Calculated properties

cubic perovskite SrPdH<sub>3</sub>, element: H / r2SCAN / mean binding energy of hydrogen in the compound: 0.61 eV/atom / H-induced volumetric strain with respect to the empty framework: 10.0 % / energy above the convex hull of competing phases for the host emptied of all hydrogen: 73 meV/atom / magnitude of the volume expansion relative to the H-free host: 10.0 % / average binding energy per H atom: 0.61 eV